Calculated properties

tetragonal MgCd₄S₅ (space group I-4m2); GGA-PBEsol; me* 0.15 m_e
C24H16 (space group P21), at 4 GPa; TASK; me* 1.92 m_e
monoclinic ZrO2 (space group P21/c), +6.75% shear strain between [100] and [010]; mBJ; me* 2.27 m_e
Ca2Al2Te5 (space group P-3m1); HLE16; me* 0.23 m_e